Computed values

[PBE] Bi2Te2S, two-dimensional (2D) nanosheet, +3.6% uniaxial strain along the shortest lattice vector: lowest optical phonon frequency at Γ (imaginary shown as negative) = 31.03 1/cm
[PBEsol] LuAlO3 (P3m1): lowest optical phonon frequency at Γ (imaginary shown as negative) = 128.0 1/cm
[LDA] SnTiS4 (P-3m1): lowest optical phonon frequency at Γ (imaginary shown as negative) = 33.85 1/cm
[SevenNet-l3i5 (machine-learned potential)] wurtzite cadmium telluride (P6_3mc): lowest optical phonon frequency at Γ (imaginary shown as negative) = 27.26 1/cm
[PET-MAD-S 1.6 (machine-learned potential)] BeKSb (P6_3/mmc): lowest optical phonon frequency at Γ (imaginary shown as negative) = 47.21 1/cm
[PBEsol] KLaTi2O6 (P4/mmm) (remark: doubtful): lowest optical phonon frequency at Γ (imaginary shown as negative) = 24.34 1/cm
[PBEsol] Ni2YP2 (I4/mmm): lowest optical phonon frequency at Γ (imaginary shown as negative) = 143.8 1/cm
[PET-OMat-S (machine-learned potential)] hcp lutetium: lowest optical phonon frequency at Γ (imaginary shown as negative) = 65.59 1/cm
[PBE] SnGe (Fmmm), shear strain of +0.75% between the [010] and [100] directions: lowest optical phonon frequency at Γ (imaginary shown as negative) = 32.43 1/cm
[r²SCAN] hcp lanthanum: lowest optical phonon frequency at Γ (imaginary shown as negative) = 35.10 1/cm
[PBE] HCdOCl (P6_3mc), +2.4% uniaxial deformation along [11-20], cell otherwise fixed: lowest optical phonon frequency at Γ (imaginary shown as negative) = 11.79 1/cm, average ε∞ = 3.450, isotropically averaged refractive index n(λ → ∞) = 1.858
[PET-OMat-S+D3(BJ) (machine-learned potential)] beta-magnesium chloride (P-3m1), biaxial ε∥ = +1.5%, (0001) plane: lowest optical phonon frequency at Γ (imaginary shown as negative) = 158.6 1/cm
[PBEsol] RuSe2 (Pa-3): lowest optical phonon frequency at Γ (imaginary shown as negative) = 135.7 1/cm
[PBEsol] GaLuPAs (Pmm2), biaxial ε∥ = -1.6%, (010) plane: lowest optical phonon frequency at Γ (imaginary shown as negative) = 38.93 1/cm
[Vashishta (force field)] zinc-blende InP (F-43m), +2% uniaxial strain along [111], other dimensions held: lowest optical phonon frequency at Γ (imaginary shown as negative) = 301.5 1/cm
[SevenNet-0+D3(BJ) (machine-learned potential)] Zn6MgO7 (R3m): lowest optical phonon frequency at Γ (imaginary shown as negative) = 41.16 1/cm
[PBEsol] Si5Ge3 (P-43m), pressure: 1 GPa: lowest optical phonon frequency at Γ (imaginary shown as negative) = 88.01 1/cm
[PBEsol] WMo3 (Cmmm), -3% uniaxial strain along [010]: lowest optical phonon frequency at Γ (imaginary shown as negative) = 97.69 1/cm
[PET-MAD-S 1.6 (machine-learned potential)] PtSnSe4, two-dimensional (2D) nanosheet: lowest optical phonon frequency at Γ (imaginary shown as negative) = 77.59 1/cm
[PBEsol] anatase-type zirconium dioxide, -1.5% uniaxial deformation along [001]: lowest optical phonon frequency at Γ (imaginary shown as negative) = 131.6 1/cm, average ε∞ = 4.485, isotropically averaged refractive index n(λ → ∞) = 2.118, birefringence Δn (ne − no) = -0.048; vs experiment: unstrained ZrO2 (phase not stated): electronic permittivity 4.8 (refractive index squared), refractive index 2.15 (visible), size of the birefringence 0.07
[PBEsol] InCu2ScO4 (C2/m), +1% uniaxial deformation along [001]: lowest optical phonon frequency at Γ (imaginary shown as negative) = 63.13 1/cm
[PET-OMat-S (machine-learned potential)] TiTaNb2Ni8 (R3m): lowest optical phonon frequency at Γ (imaginary shown as negative) = 54.08 1/cm
[r²SCAN] CdBr2 (cadmium bromide), two-dimensional (2D) nanosheet: lowest optical phonon frequency at Γ (imaginary shown as negative) = 75.24 1/cm
[PBE+D3(BJ)] HfTe2 (P-3m1), +2% biaxial strain in the (0001) plane, other dimensions held: lowest optical phonon frequency at Γ (imaginary shown as negative) = 95.98 1/cm
[LDA] PbGe3 (Cmcm): lowest optical phonon frequency at Γ (imaginary shown as negative) = 27.73 1/cm
[PBE] wurtzite zinc oxide (P6_3mc), +2% uniaxial deformation along [0001], cell otherwise fixed: lowest optical phonon frequency at Γ (imaginary shown as negative) = 92.18 1/cm
[PBE] half-Heusler hafnium nickel tin, -4.5% uniaxial deformation along [111]: lowest optical phonon frequency at Γ (imaginary shown as negative) = 169.0 1/cm
[PET-OMAD-S+D3(BJ) (machine-learned potential)] AlGaInP3 (Cm): lowest optical phonon frequency at Γ (imaginary shown as negative) = 71.26 1/cm
[PBE] PbSb2O6-type strontium metaantimonate, +3% equibiaxial strain in (0001), other strain components zero: lowest optical phonon frequency at Γ (imaginary shown as negative) = 98.96 1/cm, average ε∞ = 3.576
[PBE] HfGeO4 (P-4m2), at 3 GPa: lowest optical phonon frequency at Γ (imaginary shown as negative) = -45.62 1/cm
[LDA] LuSiGeNbO8 (I-4m2): lowest optical phonon frequency at Γ (imaginary shown as negative) = 95.18 1/cm
[rigid-ion Morse (force field)] theta-aluminum oxide, biaxial ε∥ = +2%, (001) plane: lowest optical phonon frequency at Γ (imaginary shown as negative) = 181.6 1/cm